Calculated properties

At the r2SCAN with HSE06 band edges level, As on S's site in ternary skutterudite Ge3Ir2S3 [R-3] (site 18f at 0.05 0.6 0.1, in the growth that favours it most) shows a midgap formation energy of -0.28 eV.

At the r2SCAN with HSE06 band edges level, Co incorporated on the Ga sublattice (Co_Ga) in CuAu-ordered GaAlAs2 (under the most favorable growth conditions for the defect) shows a midgap formation energy of 0.97 eV.

At the r²SCAN level, the (100) surface of Na2AgAs [Cmcm] (ending in Na over AgAs) shows a Δz of surface Na (positive away from the slab center) of -0.21 Å.

According to r2SCAN with HSE06 band edges, interstitial H in Ca2MgWO6 [P21/c] (remark: further charges may be stable) has an unpaired electron number in the q = +1 state of 0.00 and an unpaired electron number in the q = 0 state of 1.

According to r²SCAN, a neutral Zn vacancy defect (Vac_Zn) in YZnAsO [P4/nmm] (Zn-rich) has a formation energy E_f of 1.15 eV.

According to r²SCAN, Pd at infinite dilution in L12 Cu3Al (remark: it replaces Cu; with a chemical potential of -0.06 eV for the replaced atom) has a solution energy relative to the elemental solute of -0.80 eV.

At the r2SCAN+rVV10 level, the (001) surface of C14H14Cl2N4Pb [P2/c] (top layer Cl (out of CCl), then H, Pb, C, NH, CCl and H, from the bulk band edges) shows an electron affinity of 4.33 eV.

According to DD-RSH-CAM, an O vacancy defect (Vac_O) in Ba3Y2O6 [I4/mmm] (at (x, y, z) = (0, 0.5, 0.08), Wyckoff 8g) (remark: further charges may be stable) has a (+2/+1) thermodynamic transition level above the valence band edge of 3.85 eV, a (+2/+1) thermodynamic transition level below the conduction band edge of 1.48 eV, a (+1/0) thermodynamic transition level above the valence band edge of 4.56 eV and a (+1/0) thermodynamic transition level below the conduction band edge of 0.77 eV.

According to r²SCAN, the (10-11) surface of LaAl2Ge2 [P-3m1] (top layer Al, then Ge) has a mean tensile surface stress (τ11 + τ22)/2 of 0.0 N/m.

At the r2SCAN with HSE06 band edges level, F incorporated on the O sublattice (F_O) in M'-YTaO4 (4g site at (0.25, 0.08, 0.6), under growth conditions most favorable to the defect) (remark: further charges may be stable) shows an energy of formation for net charge +1 with the electron chemical potential at the VBM of -3.56 eV and an energy of formation for net charge 0 with the electron chemical potential at the VBM of 0.89 eV.

According to r2SCAN+rVV10 with HSE06 band edges, a native Ba interstitial (Ba_i) in Ba5Se4S [Immm] (under the most favorable growth conditions for the defect) (remark: further charges may be stable) has a midgap formation energy of 1.14 eV.

At the r2SCAN on a learned potential's paths level, Ca_i migration in Ca4IrO6 [R-3c] (path: the easiest that leads in all three directions) shows a migration energy for three-dimensional diffusion of 0.62 eV.

At the r²SCAN level, the (20-1) surface of Y2Si9B36C [Cm] (top layer a half-occupied layer of Y, then Si3B3C, from the bulk band edges) shows an electron affinity of 3.51 eV.

According to r2SCAN with HSE06 band edges, interstitial H (H_i) in Li8N2Se [I41md] (under the most favorable growth conditions for the defect) has an energy of formation for net charge +1 with the electron chemical potential at the VBM of -1.25 eV and an energy of formation for net charge -1 with the electron chemical potential at the VBM of 3.46 eV.

At the HSE06 level, the (10-1) surface of LaTiF7 [P21/c] (top layer La, then 2 F, from the bulk band edges) shows an electron affinity of 4.01 eV.

According to r2SCAN with HSE06 band edges, a cerium dopant on a bismuth site in tetragonal scheelite BiVO₄ (under the most favorable growth conditions for the defect) has an energy of formation for net charge +1 with the electron chemical potential at the VBM of -1.68 eV, an energy of formation for net charge 0 with the electron chemical potential at the VBM of 0.19 eV and an energy of formation for net charge -1 with the electron chemical potential at the VBM of 3.55 eV.

According to r²SCAN, the (131) surface of LiLa4CuO8 [Cmmm] (top layer a half-occupied layer of O, then 2 La, from the bulk band edges) has a VBM depth below vacuum of 5.63 eV.

According to r2SCAN with HSE06 band edges, Pb incorporated on the Bi sublattice (Pb_Bi) in CaBi6V4O20 [P-1] (Wyckoff position 2i (0.2, 0.71, 0.67), at the chemical potential limit that most favours the defect) has a midgap formation energy of 0.33 eV.

According to HSE06, BaSn2O2(OH)2 [P21/m] has a theoretical monolayer band gap of 3.92 eV.

According to r2SCAN with HSE06 band edges, Se incorporated on the P sublattice (Se_P) in BaCuSi2P3 [P21/m] (4f (0.38, 0.55, 0.25), growth limit minimizing the defect's ΔHf) (remark: further charges may be stable) has an energy of formation for net charge +1 with the electron chemical potential at the VBM of 1.10 eV and an energy of formation for net charge -1 with the electron chemical potential at the VBM of 3.09 eV.

According to DD-RSH-CAM, a N vacancy defect (Vac_N) in Sr3WN4 [Pmn21] (site at 0 0.82 0.14, multiplicity 2, Wyckoff letter a) (remark: further charges may be stable) has a (+1/0) thermodynamic transition level above the valence band edge of 2.97 eV and a (+1/0) thermodynamic transition level below the conduction band edge of 0.85 eV.

According to r²SCAN, the (100) surface of IrAu4Zn5 [P4/mmm] (top layer IrAu3 (out of IrAu4), then 5 Zn) has an E_vac − EF of 4.88 eV.

According to r²SCAN, the (100) surface of CdZn3S4 [P-43m] (top layer a half-occupied layer of Zn, then 2 S) has a theoretical energy gap at the surface of 2.29 eV.

At the r2SCAN with HSE06 band edges level, interstitial H (H_i) in IrSbP [P21/c] shows a (+1/-1) thermodynamic transition level above the valence band edge of 1.08 eV and a (+1/-1) thermodynamic transition level below the conduction band edge of 0.38 eV.

According to r2SCAN with HSE06 band edges, a native P interstitial (P_i) in Ca3InP3 [Pnma] (remark: further charges may be stable) has a (+3/+2) thermodynamic transition level above the valence band edge of 0.24 eV, a (+3/+2) thermodynamic transition level below the conduction band edge of 1.43 eV, a (+2/+1) thermodynamic transition level above the valence band edge of 0.26 eV, a (+2/+1) thermodynamic transition level below the conduction band edge of 1.42 eV, a (+1/0) thermodynamic transition level above the valence band edge of 0.64 eV and a (+1/0) thermodynamic transition level below the conduction band edge of 1.03 eV.

At the r²SCAN level, Si incorporated on the As sublattice paired with Si incorporated on the As sublattice (Si_As–Si_As) in GaAs shows a (0/-1) thermodynamic transition level above the valence band edge of 0.08 eV and a (-1/-2) thermodynamic transition level above the valence band edge of 0.25 eV.

According to r²SCAN, the (101) surface of La3Nb2N6 [I4/mmm] (top layer NbN, then N) has a surface energy per unit area of 1.25 J/m2.

At the HSE06 level, GeIr2Se5 [P2/m] shows a theoretical monolayer band gap of 1.68 eV.

At the HSE06 level, the (100) surface of CsSO3F [P21/c] (top layer O, then O and CsS, from the bulk band edges) shows an electron affinity of 0.85 eV.

According to r²SCAN, the (110) surface of CuNbO3 [C2/m] (top layer O, then O and NbO) has a Δz of surface O (positive away from the slab center) of 0.02 Å.

At the r2SCAN+U level, a random alloy of Ba2Mn0.5Zn0.5ReO6 [Fm-3m] shows an energy of mixing of -0.6 meV/atom, a regular-solution interaction parameter of -0.026 eV per shared site, a net spin magnetic moment per atom of 0.15 Bohr magnetons per atom, a crystal density of 7.57 g cm⁻³ and an excess volume relative to Vegard's law of 0.2 %.

According to r2SCAN with HSE06 band edges, interstitial Li (Li_i) in vysotskite (PdS) [P42/m] (under the most favorable growth conditions for the defect) has an energy of formation for net charge +1 with the electron chemical potential at the VBM of -0.23 eV and an energy of formation for net charge 0 with the electron chemical potential at the VBM of 0.61 eV.